| crystal | case | functional | remark | silicon 2p binding energy minus its average over the interior of the Si layer [eV] | initial-state component of the Si 2p chemical shift from the mean peak position inside the silicon [eV] | screening contribution to the Si 2p binding energy shift relative to the average in the interior of the Si layer [eV] |
|---|---|---|---|---|---|---|
| SiO2/Si(001) system with nitrogen incorporation | Si atom (bonded to 2 O at 1.63 to 1.64 Å and 2 N at 1.79 Å; 2.8 Å into the amorphous SiO2 from the interface) in a stack | PBEsol ΔSCF on HSE06 geometries | atoms' shifts narrowly missed their lab check; one small model of the interface; the frozen core made Si's shifts 12% too large in test molecules; includes this model's interface dipole | 3.56 | 1.89 | 1.67 |